Simulation summary

formula, method, remark, ΔE_rxn (species adsorbed separately) [eV]
elementary step SiF3I* → SiF3* + I* on the Si-terminated (011) surface of PtSi (axes b < a < c), optB88-vdW//rev-vdW-DF2, not checked against measurements, -1.46